Calculated properties

r²SCAN ΔSCF on r²SCAN+rVV10 geometries run on pristine Ru(0001), surface Ru atom (bonded to H and 9 Ru, and to Si of the adsorbate; 0.1 Å above the adsorbate-free surface's top heavy atom; one of 2 alike) beside reacted SiH2I2 (split into Si (on Ru), 2 × H (on Ru) and 2 × I (on Ru)), coverage 0.99 per nm² (remark: its lab check passed, but had no case like this; other products may be lower) finished: core-level Ru 3d5/2 binding energy (from the Fermi level, calibrated to one measured line) = 279.69 eV, core-level Ru 3d5/2 binding-energy shift (relative to the substrate's own line) = -0.30 eV, initial-state part of the Ru 3d5/2 shift (relative to the substrate's own line) = -0.32 eV, final-state (screening) part of the Ru 3d5/2 shift (relative to the substrate's own line) = 0.02 eV